CuAlSeTe (Cc), (010) surface, 16.3 Å film
functional: DFT (PBEsol)
electron affinity: 4.4 eV

monoclinic Ta2WS5Se (Cm)
functional: r2SCAN+D3(BJ)
formation energy: -1.1 eV per atom

orthorhombic ordered Cd0.25Zn0.75Se (Amm2), substitutional Br on the Se site (BrSe) (next to 2 Cd and 2 Zn), 1 in 16
functional: r2SCAN meta-GGA
substitution energy: 1.3 eV

tetragonal MoCu4 (I4/mmm)
functional: DFT (PBEsol)
density of states within about 0.2 eV of the Fermi level: 0.414 states/eV per atom

monoclinic LaZnGa3 (P21/m), (001) surface plane, 11.4 Å film
functional: r2SCAN meta-GGA
work function: 4.5 eV

Y2PdGa (P21/m), Cu substituting for Pd, 1 in 8
functional: HSE06 hybrid DFT
substitution energy: 1.5 eV

tetragonal ordered ZrIn0.5Al0.5 (P4/mmm), (110) surface plane, 6.5 Å film
functional: DFT (PBEsol)
surface energy: 1.6 J/m²

rhombohedral NiGeO3 (R-3), (0001) surface plane, 13.6 Å film
functional: HISS
net magnetic moment: 0.4 μB per atom

LaAsP (P21/c)
functional: HSE06 hybrid DFT
formation energy: -1.2 eV per atom

tetragonal SnGe4C (I-4m2), (100) surface plane, 5.7 Å film, hydrogen-capped
functional: PBEsol+D3(BJ)
calculated band gap: 0.0 eV

FrPbCO3F (P-6m2), (11-20) surface, 5.4 Å film
functional: r2SCAN meta-GGA
ionization potential: 5.5 eV

monoclinic Sc3SiTe2 (C2/m)
functional: HSE12
density of states within about 0.4 eV of the Fermi level: 0.316 states/eV per atom

tetradymite-type Sb2SeTe2 (R-3m), Pb substituting for Sb, 1 in 14
functional: r2SCAN+D3(BJ)
substitution energy: -0.4 eV

orthorhombic YCo2Ga2 (Cmme)
functional: vdW-DF-cx
density of states within about 0.4 eV of the Fermi level: 0.746 states/eV per atom

trigonal Ge2As2Te5 (P-3m1), substitutional Sc on the Te site (ScTe) (next to 3 As), 1 in 20
functional: r2SCAN+rVV10
lattice constant a: 4.089 Å
lattice constant c: 16.84 Å
mean distance from the doped site to its 3 nearest neighbours: 2.910 Å
change in volume per atom: -1.166 %

tetragonal Nb2Ru (I4/mmm), (001) surface plane, 19.1 Å film
functional: r2SCAN meta-GGA
density of states within about 0.2 eV of the Fermi level: 1.188 states/eV per atom

tetragonal Ag2Zn2Sn (P4/mbm)
functional: DFT (PBEsol)
calculated band gap: 0.0 eV

orthorhombic NiCuAl (Cmcm), (001) surface plane, 5.7 Å film
functional: DFT (PBEsol)
remark: doubtful
density of states within about 0.2 eV of the Fermi level: 0.444 states/eV per atom

orthorhombic MgZn2O3 (Pmn21), (100) surface plane, 9.7 Å film
functional: DFT-LDA
electron affinity: 4.3 eV

MoPtPd (Imm2), (110) surface, 11.2 Å film
functional: DFT (PBEsol)
density of states within about 0.2 eV of the Fermi level: 0.871 states/eV per atom

L10 FePt (P4/mmm), substitutional Ni on the Fe site (NiFe), 1 in 16
functional: r2SCAN meta-GGA
density of states within about 0.4 eV of the Fermi level: 0.597 states/eV per atom
spin polarisation near the Fermi level: -54.05 %
net spin moment of the cell: 54.85 μB
largest spin moment on one atom: 3.352 μB

tetragonal RhNi2Zn3 (P4/mmm), substitutional Co on the Ni site (CoNi), 1 in 8
functional: r2SCAN meta-GGA
substitution energy: 0.8 eV

cubic Cs2KIrF6 (Fm-3m), (110) surface plane, 6.4 Å film
functional: BLYP
electron affinity: 1.3 eV

tetragonal Fe4Rh5Zn (P4/mmm), (110) surface plane, 6.3 Å film
functional: HSEsol
remark: doubtful: it includes the strain energy of another functional's geometry
surface energy: 2.4 J/m²